DFT results

crystal, space group, method, energy above hull [meV/atom], cohesive energy [eV/atom], density [g/cm³]
triclinic Ag3Br5, #2, r²SCAN+rVV10, 63, 2.40, 5.62
C12H15NOS, P-1, r²SCAN+rVV10, 148, 4.74, 1.39